Simulation summary

Ti2Ni2Ga [P4/mbm], neutral Ti antisite on the Ga site (TiGa), 30 atoms per supercell
functional: DFT-LDA
DOS within ~0.4 eV of EF: 0.811 states/eV per atom

Ba3SrMg8 [R3m], neutral Sr vacancy, 48-atom cell
functional: HSE06 hybrid DFT
DOS within ~0.4 eV of EF: 0.765 states/eV per atom

NbWMo2Si8 [P4/mmm], neutral vacancy on the Si sublattice (VSi) (next to 4 Mo, 1 Nb and 5 Si), 48 atoms per supercell
functional: r2SCAN meta-GGA
DOS within ~0.4 eV of EF: 0.268 states/eV per atom

Ti4Nb3 [P21/m]
functional: HSEsol
DOS within ~0.4 eV of EF: 1.101 states/eV per atom

Sr2MgIr4Sn3 [P-4m2], substitutional Al on the Sn site (AlSn) (5-fold site), dopant: Al, 16.7%
functional: OFR2
DOS within ~0.4 eV of EF: 0.401 states/eV per atom

IrCu2Al9 [P4/mmm], substitutional Zn on the Al site (ZnAl) (site 4 of 4), on 1 of 36 sublattice sites
functional: HSE06 hybrid DFT
DOS within ~0.4 eV of EF: 0.269 states/eV per atom

Ca3Pd2 [R-3]
functional: DFT (PBEsol)
DOS within ~0.4 eV of EF: 0.425 states/eV per atom

Hf2Ni12Si7 [P-3], Ga substituting for Si (6-fold site), 1 in 14
functional: DFT (PBEsol)
remark: doubtful: the average over energy may be far from the value at the Fermi level itself, and can even change the other way
DOS within ~0.4 eV of EF: 0.493 states/eV per atom

In5Ga2As2Sb5 [Cm], substitutional Ge on the In site (GeIn) (site 3 of 5), on 1 of 15 sublattice sites
functional: rMS-RPBEl
DOS within ~0.4 eV of EF: 0.110 states/eV per atom

RhCo3Ni2Al6 [Fmmm], substitutional Pd on the Ni site (PdNi), on 1 of 4 sublattice sites
functional: HISS
DOS within ~0.4 eV of EF: 0.195 states/eV per atom
maximum site-projected spin moment: 1.605 μB

L12 PtNi3 [Pm-3m]
functional: OFR2
DOS within ~0.4 eV of EF: 1.377 states/eV per atom
maximum site-projected spin moment: 0.735 μB

Rh3Co7 [P-6m2]
functional: DFT-LDA
DOS within ~0.4 eV of EF: 1.353 states/eV per atom
electron spin polarization in an energy window around EF: -1.58 %
maximum site-projected spin moment: 1.577 μB

AuCu4Sn3 [Pmm2], neutral vacancy on the Sn sublattice (VSn) (site 1 of 3), 32 atoms per supercell
functional: AM05
DOS within ~0.4 eV of EF: 0.416 states/eV per atom

La2RhAu3Zn4 [P-4m2], neutral La-on-Au antisite (4-fold site), 30-atom cell
functional: r²SCAN+SOC
DOS within ~0.4 eV of EF: 0.577 states/eV per atom

θ-tantalum nitride
functional: r2SCAN meta-GGA
DOS within ~0.4 eV of EF: 0.039 states/eV per atom

La2Pt4GaAl3 [P-4m2]
functional: DFT (PBEsol)
DOS within ~0.4 eV of EF: 0.698 states/eV per atom

ZrNbMoN3 [P-3m1], neutral Mo antisite on the Nb site (MoNb), 48 atoms per supercell
functional: HSE06 hybrid DFT
DOS within ~0.4 eV of EF: 0.328 states/eV per atom

Ba2InGa3 [Fmmm], neutral vacancy on the In sublattice (VIn), 24 atoms per supercell
functional: optB88-vdW
DOS within ~0.4 eV of EF: 0.638 states/eV per atom

CaCuSb [P63/mmc], neutral vacancy on the Ca sublattice (VCa), 24 atoms per supercell
functional: r2SCAN meta-GGA
DOS within ~0.4 eV of EF: 0.329 states/eV per atom

Y3InO [P63/mmc]
functional: HSE06 hybrid DFT
DOS within ~0.4 eV of EF: 0.750 states/eV per atom
G_VRH: 48.51 GPa
aggregate Young's modulus Y (VRH): 119.2 GPa
elastic stiffness constant C11: 143.5 GPa
elastic stiffness constant C12: 43.70 GPa
elastic stiffness constant C13: 35.01 GPa

Sc3Au2Zn4 [C2/m]
functional: r²SCAN+SOC
DOS within ~0.4 eV of EF: 0.524 states/eV per atom

Ca2Au3Sn2 [C2/m], neutral vacancy on the Sn sublattice (VSn) (11-fold site), 42 atoms per supercell
functional: r2SCAN meta-GGA
DOS within ~0.4 eV of EF: 0.344 states/eV per atom

Cu3AsS4 [P-43m], Na substituting for As, 1 in 4
functional: r2SCAN meta-GGA
DOS within ~0.4 eV of EF: 0.491 states/eV per atom

Heusler FeCo2Ge, substitutional Pd on the Co site (PdCo), on 1 of 16 sublattice sites
functional: r2SCAN meta-GGA
remark: doubtful
DOS within ~0.4 eV of EF: 0.409 states/eV per atom